According to r2SCAN meta-GGA, CaInPdPt (space group F$\bar{4}$3m, #216) has an absorption of a small sphere in water (400 to 700 nm) of 33 μm²/μm³ and an absorption of a small sphere in water (700 to 1350 nm) of 3.7 μm²/μm³.
At the r2SCAN+rVV10 level, TlCmTe$_2$ (space group R$\bar{3}$m, #166) shows a nearest neighbours (Cm–Te) of 3.14 Å and a nearest neighbours (Tl–Te) of 3.44 Å.
At the r2SCAN shifted to the HSE06 gap level, KUO2S (space group P4mm) shows an onset of direct absorption at 1 per μm of 3.89 eV, a calculated onset above band gap of 0.83 eV, an onset of direct absorption at 10 per μm of 4.06 eV, a direct absorption at 589 nm of 0.00 per μm and an efficiency of an ideal solar cell 0.5 μm thick by direct absorption of 0.5 %.
At the r2SCAN+rVV10 level, C$_{14}$H$_{12}$Ag$_2$N$_2$O$_4$ (space group C2/c, #15) shows a hole mass (at 14° from the normal to the ab plane) of 1.5 m_e, a hole mass (along b) of 37 m_e and a hole mass (at 14° from a) of 40 m_e.
At the r2SCAN meta-GGA level, Hf$_5$ScSi$_4$ (space group P4/m, #83) shows a mean Bader basin volume (Sc) of 11.7 Å³, a mean Bader basin volume (Hf) of 16.4 Å³ and a mean Bader basin volume (Si) of 21.8 Å³.
At the r2SCAN shifted to the HSE06 gap level, BaMo2O4(PO4)2 (space group P21/c) shows a refractive index at 589 nm (at 4° from a) of 1.89, a refractive index at 589 nm (along b) of 1.95 and a refractive index at 589 nm (nearly perpendicular to the ab plane) of 2.04.
According to r2SCAN meta-GGA, O$_6$Rh$_2$Sb (space group P4$_2$/mnm, #136) has a nearest neighbours (Rh–O) of 1.98 Å and a nearest neighbours (Sb–O) of 1.99 Å.
At the r2SCAN meta-GGA level, ZrFe2P2 (space group P-3m1) shows a resistivity times mean free path along worst axis of 19.9 ×10⁻¹⁶ Ω m².
At the r2SCAN+rVV10 level, Ba$_3$PtS$_2$ (space group Immm, #71) shows a volume of 32.4 Å³/atom.
At the r2SCAN meta-GGA level, Sc6RhSb2 (space group P-62m) shows a mean Bader basin volume (Sc) of 13.8 Å³, a mean Bader basin volume (Rh) of 39.0 Å³ and a mean Bader basin volume (Sb) of 39.7 Å³.
According to r2SCAN meta-GGA, O$_5$SSn$_2$ (space group P$\bar{4}$2$_1$c, #114) has an electron density of states mass of 5.0 m_e, an effective density of conduction states at 300 K of 2.8e+20 per cm³, a distance to the next conduction band of 0.00 eV, a hole mass of 3.9 m_e, a hole density of states mass of 4.3 m_e and an effective density of valence states at 300 K of 2.2e+20 per cm³.
According to r2SCAN+rVV10, Sr2GeAs2 (space group P21/c) has a bulk over shear modulus of 1.52, a longitudinal sound speed of 4.13 km/s, a transverse sound speed of 2.44 km/s, a mean sound speed of 2.71 km/s, a Debye temperature of 267 K and a minimum lattice thermal conductivity of 0.55 W/(m K).
According to r2SCAN meta-GGA, CoPdV$_2$ (space group P4/mmm, #123) has a colour CIELAB (L*) of 82, a colour CIELAB (a*) of -1, a colour CIELAB (b*) of 1 and a colour CIELAB (C*) of 1.
At the r2SCAN meta-GGA level, Al$_2$Ir$_2$PdZnZr$_3$ (space group Amm2, #38) shows an elastic constant (C44) of 70.7 GPa, an elastic constant (C55) of 90.8 GPa and an elastic constant (C66) of 86.7 GPa.
According to r2SCAN meta-GGA, C$_2$FeNb$_4$S$_4$ (space group P2/m, #10) has a largest spin moment within a sphere of 3.17 μB.
According to r2SCAN meta-GGA, MoO$_8$Sc$_2$Zr (space group Cmmm, #65) has a bulk modulus of 195 GPa.
At the r2SCAN meta-GGA level, AgAl$_3$Ni$_2$ (space group P4/mmm, #123) shows a formation energy of -0.46 eV/atom.
According to r2SCAN meta-GGA, the 119Sn Mössbauer parameters of PdSnZr$_4$ (space group P4/mcc, #124) has an isomer shift against CaSnO3 or SnO2 (Sn) of 1.71 mm/s, a quadrupole splitting (Sn) of -1.54 mm/s, a field gradient Vzz (Sn) of 18.6 ×10²¹ V/m² and a field gradient's asymmetry (Sn) of 0.00.
At the r2SCAN meta-GGA level, Zr2PtAl (space group Amm2) shows a colour CIELAB (L*) of 76, a colour CIELAB (a*) of 4, a colour CIELAB (b*) of 2 and a colour CIELAB (C*) of 5.
According to r2SCAN meta-GGA, Zr2Pt4Al3 (space group Cmce) has an interband ε2 (3 eV) of 12 and an interband ε2 (5 eV) of 10.
At the r2SCAN+U level, CuNa$_4$O$_6$Po (space group C2/c, #15) shows a mean Bader charge (Na) of 0.87 e, a mean Bader charge (Cu) of 1.14 e, a mean Bader charge (Po) of 2.89 e and a mean Bader charge (O) of -1.25 e.
At the r2SCAN meta-GGA level, Sc$_2$Si$_2$Zn (space group C2/m, #12) shows a mean interband ε2 from 800 to 2500 nm of 34.
According to r2SCAN meta-GGA, LaAu2Al3 (space group P6/mmm) has a volume of 19.7 Å³/atom.
According to r2SCAN meta-GGA, CaMgSn (space group P$\bar{6}$2m, #189) has a reflectance (450 nm) of 60 %, a reflectance (550 nm) of 58 %, a reflectance (633 nm) of 62 % and a reflectance (650 nm) of 62 %.